{"compound": "orthorhombic Mn₅Ge₂", "space_group": "Ibam, no. 72", "system": "(0 1 0)-oriented surface, Mn termination above Mn and Ge", "method": "r²SCAN", "vacuum work function [eV]": 4.06}
{"compound": "orthorhombic Hg₃Te₂Se", "space_group": "Imm2, no. 44", "system": "(0 1 1)-oriented surface, Hg termination above Te", "method": "r2SCAN+rVV10", "vacuum work function [eV]": 3.60}
{"compound": "cubic Ba₁₄LiNa₁₄N₆", "space_group": "Fm3̄m, no. 225", "system": "(1 1 1)-oriented surface, 2 Na (out of 3 Na) termination above 3 Na and Ba", "method": "r²SCAN", "vacuum work function [eV]": 2.52}
{"compound": "tetragonal Gd₂Ba₃O₇", "space_group": "I4/mmm, no. 139", "system": "(1 0 1)-oriented surface, half a layer of Ba termination above O", "method": "r²SCAN", "vacuum work function [eV]": 3.63}
{"compound": "TbZn", "space_group": "Pm-3m", "system": "(111) surface, ending in Tb over Zn", "method": "r²SCAN", "vacuum work function [eV]": 2.54}
{"compound": "tetragonal W₃Ti", "space_group": "P4/mmm, no. 123", "system": "(1 0 0)-oriented surface, TiW termination above 2 W", "method": "r²SCAN", "vacuum work function [eV]": 4.71}
{"compound": "Heusler FeCo₂Ge", "space_group": "Fm3̄m, no. 225", "system": "(1 0 0)-oriented surface, 2 Co termination above FeGe", "method": "r²SCAN", "vacuum work function [eV]": 4.17}
{"compound": "rhombohedral Sb₈Te₃", "space_group": "R3̄m, no. 166", "system": "(011̄5)-oriented surface, Sb termination above Te", "method": "r2SCAN+rVV10", "vacuum work function [eV]": 4.20}